At the DFT (PBEsol) level, Ti2Cu3 in Cmcm shows a net moment of 0.19 μB per atom.

According to HSE06 hybrid DFT, MnPt3Fe4 in Pmmm (remark: doubtful: the cell isn't fully relaxed) has a net moment of 2.30 μB per atom.

According to HSE06 hybrid DFT, V2MoO6 in P-31m has a net moment of 0.44 μB per atom.

At the DFT-LDA level, MnRu2 in P-3m1 (with the lattice vectors of Fe2Mn) shows a net moment of 0.33 μB per atom.

At the TM level, NiCoIr5Fe3 in Pm (remark: doubtful: the cells may be in different spin or electronic states, so their differences needn't come from the stated change) shows a net moment of 0.71 μB per atom.

According to MS-PBEl, PtCo2SiGe in Amm2 (at p = 6 GPa) has a net moment of 0.00 μB per atom.

At the OFR2 level, Al4Pt2Ti in R-3m (biaxially strained by +1.5% in the (11-20) plane) shows a net moment of 0.13 μB per atom.

At the DFT-LDA level, IrPbF6 in R-3 shows a net moment of 0.12 μB per atom.